[DFT-PBEsol] hydroxylated (101) face of α-cristobalite SiO₂ with 4.9 OH nm⁻² present as single silanols, band of the Si-O stretch of O bonded to Hf and Si (mixed with the Hf-O stretch of O bonded to Hf and Si; one mode per cell) at the reacting site before the step Hf-O-H* + SiCl4 → Hf-O-SiCl3* + HCl (earlier: HfCl4 binds at O-H and loses Cl as HCl, then H2O replaces the grafted group's Cl with OH, releasing HCl (three times)), A_cell = 1.6 nm² (remark: not checked against measurements): integrated IR absorption intensity per cell, polarised along the surface normal = 180 km/mol
[HSE06 on r2SCAN+rVV10 geometries] polar orthorhombic (Pca21) Hf0.5Zr0.5O2 with Gd on 6.25% of the cation sites, Ce on 3.12% of the cation sites and compensating vacancies on 1.56% of the O sites, stress-free, one quasi-random Zr15Hf14Gd2CeO63 cell, lowest unconstrained path found for polarization reversal in 32 formula units (remark: 4f levels left out): calculated E_gap (at the transition state) = 3.64 eV
[LAK on r2SCAN geometries] GaAs (F-43m) with a substitutional sulfur concentration of 1.4×10²¹ cm⁻³ (6.25% of the arsenic sublattice), without spin-orbit coupling, periodic arrangement of neutral dopant atoms, undoped bulk r2SCAN cell dimensions (remark: the same calculation in HSE06 missed its lab check): calculated shift in band-gap energy when the undoped host is given as many electrons, balanced by a uniform positive background charge = -0.011 eV
[DFT (r2SCAN)] low-density a-InGaZnO₄ (ρ = 5.24 g/cm³), In atom (bonded to 5 O at 2.02 to 2.57 Å), defect-free, melt-quenched sample 1 (remark: such values missed their lab check, which had only other elements; a learned potential made the glass): ¹¹⁵In quadrupolar coupling constant C_Q = 263 MHz, electric field gradient asymmetry parameter = 0.70
[r2SCAN + Landauer transport] Mo at the Σ5 (210)[001] symmetric tilt grain boundary in fcc Rh, substitutional at Rh site, 6.19 solute atoms/nm² (remark: this method missed its lab check on pure metals' clean boundaries; may not be converged): additional specific resistance due to the solute = 0.331 fΩ m², specific resistance = 0.640 fΩ m², R̄ = 60.1 %, conductance per area from the Landauer formula = 0.9395 ×10¹⁵ S/m²
[r2SCAN with a full core hole] non-crystalline Ga₂O₃, O atom (of those within 4 Å) whose 1s level changes most at an O vacancy (charge 0) (remark: such values missed their lab check; a learned potential made the glass; some sites include a lasting rearrangement of the glass): mean of 17 site-resolved O K-edge NEXAFS onsets (threshold of 0.25 Mb, spectra broadened by 1 eV and calibrated to the experimental peak of ZnO) = 532.51 eV, onset energy E_onset of the O K absorption edge at 0.25 Mb (smallest of 17 site values, 1 eV broadening, calibrated against the measured ZnO peak) = 531.52 eV, max E_onset of the O K edge (17 sites, σ_abs = 0.25 Mb, broadening 1 eV, aligned to exp. ZnO peak) = 533.22 eV, 1σ(E_onset) for O K-edge absorption over 17 sites = 0.48 eV, 12-site average of the K-shell photoabsorption threshold E_th of O in 3-fold Ga coordination (0.25 Mb crossing, 1 eV smearing, calibrated to the experimental ZnO peak position) = 532.66 eV, 3-site average of the K-shell photoabsorption threshold E_th of O in 4-fold Ga coordination (0.25 Mb crossing, 1 eV smearing, calibrated to the experimental ZnO peak position) = 532.49 eV
[PBE0-D3(BJ)//ωB97X-D3(BJ)] the gas-phase ion-pair formation e⁻ + BeF2 → BeF⁺ + F⁻ + e⁻ (remark: not checked against measurements): thermodynamic threshold energy at 0 K = 12.89 eV
[RPBE//rev-vdW-DF2] dissociation of adsorbed Al(C₂H₅)₂F into adsorbed Al(C₂H₅)₂ and F on the Al/Co-terminated CoAl(110) surface (remark: further bonds break past the saddle): activation barrier relative to the adsorbed reactant = 0.66 eV, apparent activation barrier, referenced to the gas-phase reactant = 0.12 eV
[ωB97M-V//ωB97X-D3(BJ)] gaseous SrI, name: strontium monoiodide (remark: not checked against measurements; the neutral has a lower form): IP_vert = 5.49 eV, adiabatic IP = 5.53 eV, AEA = 1.32 eV
[DFT (LDA)] rutile-type TiO₂ with 2 substitutional Y on the Ti sublattice and 1 vacancy on the O sublattice per 12-formula-unit cell, lowest-energy configuration found, relaxed to zero stress, space group P1, parent rutile axes with a ≤ b (remark: the same calculation in PBEsol on the r2SCAN+rVV10 structure missed its lab check; the rutile cell can't hold a distortion that may lower it): electronic dielectric constant along a = 5.96, high-frequency dielectric constant along b = 5.99, optical dielectric constant along the c axis = 6.64
[HISS + transition-state theory with a kT/h prefactor] interface-adjacent O vacancy for o-Hf₀.₅Zr₀.₅O₂(100) on a-SiO₂, 0.7 Å into the orthorhombic Hf0.5Zr0.5O2 from interface 1, total charge +1, reaction: H in the O vacancy → the vacancy + H on a nearby anion (remark: one path at one site in one model; not checked against measurements): log₁₀ of the forward reaction rate (s⁻¹) including zero-point energy at 125 °C = -27.4, log₁₀ of the forward reaction rate (s⁻¹) including zero-point energy at 400 °C = -10.7, log10 of the reverse-reaction rate per second with zero-point vibrational energy correction, 125 °C = 7.9, log10 of the reverse-reaction rate per second with zero-point vibrational energy correction, 400 °C = 10.2
[r2SCAN on r2SCAN+rVV10 geometries] uncovered (111) face of CoSi₂ with a terminal silicon–cobalt–silicon trilayer, C atom (bonded to H, 2 C and Pt, and to Si of the surface) of intact adsorbed Pt(MeCp)Me3, at a coverage of 0.91/nm²: initial-state Bader charge of C (no core hole) = -0.39 e, Bader charge on core-ionised C, counting the hole's positive charge = -1.30 e, number of electrons gained by the adsorbate on core-hole formation from Bader analysis, which overestimates the charge transfer = 0.61
[r2SCAN+rVV10] organosilicate glass (SiCOH) with one methyl group to each Si (modelled as Si22C22O33H66), reaction Si-O + HCl → Si-Cl + H-O of one molecule with one Si-O bond, at one 1.64 Å bond picked for a low transition state, with the attacked Si bonded to O at 1.62, O at 1.64, O at 1.65 and C at 1.84 Å, and the leaving O to 2 Si at an angle of 127° to the bond (remark: barely checked against measurements; the glass is a bond-switching model; probably about 0.2 eV too low, to judge by coupled cluster on molecules): transition-state energy relative to the gas-phase molecule and pristine glass = 0.81 eV, activation energy E_a from the lowest-energy pre-reaction state at the bond = 1.30 eV
[B2GP-PLYP-D3(BJ)//ωB97X-D3(BJ)] gas-phase ion-pair formation e⁻ + BH(OMe)2 → B(OMe)2⁺ + H⁻ + e⁻ (remark: not checked against measurements): thermodynamic threshold energy at 0 K = 9.90 eV
[r2SCAN+rVV10//rev-vdW-DF2] cyclo[C(CH2CH3)CH2CH2CHCH] adsorbed on Ru(0001) (remark: the same calculation in rev-vdW-DF2 missed its lab check): ΔE_f [CH₄(g)/H₂(g) reference] = 4.89 eV
[optB88-vdW//rev-vdW-DF2] C₂H₂ on the Al-terminated (110) surface of Al₃Ti (remark: the same calculation in rev-vdW-DF2 missed its lab check on binding energies): harmonic Gibbs free energy of adsorption at 10 Pa and 200 °C = -0.98 eV, harmonic Gibbs free energy of adsorption at 10 Pa and 300 °C = -0.72 eV, harmonic Gibbs free energy of adsorption at 10 Pa and 400 °C = -0.46 eV
[ωB97M-V/SMD//B3LYP-D4] attack by OH⁻(aq) on the SiON model cluster Si(NHSiH₃)₂(OH)-OSiH₃ with rupture of the Si–O bond, associative pathway, 3 additional explicit waters, etchant concentration 1 mol/L (remark: this method missed its lab check): largest free energy barrier at 25 °C measured from the reactants or any preceding minimum = 38.9 kJ/mol, log10 of the Eyring rate constant per bond (s⁻¹) at 25 °C and 1 M etchant = 6.0, Eyring log(k_2/M⁻¹ s⁻¹) per bond at 25 °C and infinite dilution = 6.1
[DFT (r2SCAN)] fcc Ir, vacancy-assisted diffusion of substitutional Pd on Ir sites, path: the lowest for long-range travel: migration energy = 2.66 eV
[DFT (r2SCAN)] Mn at the Mo(110)/TaN(0001) coincidence interface with Ta-terminated WC-type TaN, most compressed Mo site, solute density 1/1.05 nm⁻², coincidence cell 15:14, twist 0.4°, ε(TaN) = 1.4%, -0.7% (remark: not checked against measurements; an idealized interface, with no sites tried inside the TaN): ΔE_seg (bulk Mo substitutional reference, negative = exothermic segregation) = 0.19 eV
[DFT (r2SCAN)] amorphous Ga-Zn oxide (Ga:Zn = 2:1), Ga atom (neighbours O at 1.82, 1.87 and 1.89 Å; H at 1.57 Å; nearest metal Ga at 2.85 Å; 1.57 Å from the defect) at an O vacancy holding one H (charge +1; as H on metal; the missing O was bonded to 2 Ga and 1 Zn; nearest metals Ga at 1.8 Å, Zn at 2.0 Å, Ga at 2.5 Å, Zn at 3.1 Å and Ga at 3.3 Å) (remark: such values missed their lab check; a learned potential made the glass): ⁷¹Ga quadrupole coupling constant (C_Q) = 21.2 MHz, electric field gradient asymmetry parameter = 0.70
[DFT (r2SCAN)] wurtzite GaN [P63mc], B on Ga's site next to a vacancy of Ga, charge -3, C1 symmetry, local vibrational mode: the 5th highest of 6 found about its light atoms, in a phonon gap (remark: its lab check passed, but had no case like this; the defect has a further local mode, which wasn't calculated; further local modes may be missing): mode frequency (harmonic) = 472 cm^-1, ω_harm (defect B: ¹¹B → ¹⁰B) = 480 cm^-1
[r2SCAN+rVV10] one H atom on free-standing monolayer h-BN with a four-atom hole (one N and its three neighbours) whose 6 rim atoms are replaced by O, saddle-point configuration for penetration: energy penalty for distortion of the host sheet = 0.00 eV, magnetic moment from the integrated net spin density = 1 μB
[CCSD(T)//PBE0-D3(BJ)] gas-phase reaction SnCl(OH)3 → SnCl(OH)2 + OH (remark: not checked against measurements): bond-breaking enthalpy at 298 K = 370.1 kJ/mol
[RPBE on r2SCAN geometries] RuAl [Pm-3m], Mn on Ru's site (remark: not checked against measurements): E_sol(Mn), μ_Mn = E_bulk(Mn), μ_Ru = E_bulk(Ru) = 0.24 eV
[HSE06 ΔSCF on r2SCAN geometries] amorphous In-Ga-Zn oxide (In:Ga:Zn = 4:2:3), In atom (neighbours O at 2.01, 2.07, 2.08 and 2.58 Å; H at 1.89 Å; nearest metal Ga at 3.07 Å; 1.89 Å from the defect) at an O vacancy holding one H (charge +1; as H on metal; the missing O was bonded to 2 In and 2 Zn; nearest metals In at 2.0 Å, Zn at 2.2 Å, In at 2.3 Å, Zn at 2.6 Å and In at 3.4 Å) (remark: not checked against measurements; a learned potential made the glass; without the cell's charged background, about 0.2 eV higher per unit of positive charge): E_B(In 3d) − ⟨E_B(In 3d, defect-free film)⟩ = 0.54 eV
[rev-vdW-DF2//r2SCAN+rVV10] initially bare monoclinic HfO2(-111), after replacing 3.1 O per nm² by 2 F each, removal of one surface atom as HfF4(g), 1.31 nm² cell (remark: not checked against measurements; an upper bound): energy required for removal at the least strongly held site found, any ligands being taken from the surface = 5.83 eV
[PW6B95-D3(BJ)//ωB97X-D3(BJ)] gas-phase insertion pathway from AlF₃ + SiF₂ to Al(SiF₃)F₂: enthalpy of reaction at 298 K = -108.7 kJ/mol
[DFT (LDA)] wurtzite AlN co-doped with Ca (12.5% of cation sites) and Hf (12.5% of cation sites), zero stress, one Al₃₆Ca₆Hf₆N₄₈ special quasirandom structure (SQS) (remark: the same calculation in r2SCAN+rVV10 missed its lab check): ε_xx^∞ (x ⊥ c) = 5.16, ε_∞ parallel to c = 5.43
[HSE06 ΔSCF on r2SCAN geometries] monoclinic ZrO₂ [P2₁/c], V_Zr defect, charge -4, atom: Zr with 7 O at 1.95 to 2.41 Å, 3.2 Å from the defect (remark: such values missed their lab check, which had only other elements): Zr 3d BE shift vs. pristine crystal = -1.07 eV
[RPBE//r2SCAN+rVV10] clean Si(001)-2×1, strained by −1.5% in its plane, reaction Sn (adatom) + Si (top layer) → Sn (top layer) + Si (adatom) (an adatom's exchange into the top layer), 2.29 nm² cell (remark: not checked against measurements; a bare dimer is flat rather than buckled in some state; a spin crossing wasn't calculated; its electronic state is in doubt): activation barrier relative to an intermediate = 1.08 eV, energy barrier of the reverse step = 0.94 eV, energetic span of the reaction path (largest rise from any state to a later one) = 1.23 eV
[r2SCAN+rVV10] a-TiO₂ with an OH site density of 4.1 sites/nm², reaction O-H* + Ru(tmm)(CO)3 → O-Ru(CO)3(tmm·H)* (Ru(tmm)(CO)3 = tricarbonyl(trimethylenemethane)ruthenium) at a full inhibitor layer of 3-hexyne (bound by hexyne + H* → C6H11*; 2.7 per nm²), less one molecule per cell,, slab cell with a surface area of 1.46 nm² (remark: one patch of a glass that a learned potential made): q_Bader of the reacting O atom at the transition state = -1.23 e, q_Bader of the reacting H atom at the transition state = 0.50 e, q_Bader of the reacting Ru atom at the transition state = 0.99 e, q_Bader of the reacting C atom at the transition state = -0.19 e
[LC-ωPBE-D3(BJ)/SMD//B3LYP-D4 with no outer waters] aqueous equilibrium [MnF5]²⁻ + F⁻ ⇌ [MnF6]³⁻ (remark: the same calculation in ωB97M-V/SMD missed its lab check; the method's mean absolute error on like measurements is 8.8 log units): decadic logarithm of the complexation constant at 25 °C = -1.2